Simulation summary

[PBE0] Li2MoO4 (R-3): lattice parameter a = 14.360 Å, lattice parameter c = 9.569 Å; vs expt.: a = 14.338, c = 9.588 Å
[RPBE] zinc-blende GaSb (No. 216): lattice parameter a = 6.284 Å; vs expt.: a = 6.095 Å (sphalerite, 298 K)
[optB86b-vdW] O1 S1 Th1 (No. 129): lattice parameter a = 3.963 Å, lattice parameter c = 6.757 Å; vs expt.: a = 3.973, c = 6.733 Å (PbFCl type, single crystal)
[SCAN] antifluorite K₂O (No. 225): lattice parameter a = 6.334 Å; vs expt.: a = 6.44 Å (fluorite, X-ray diffraction)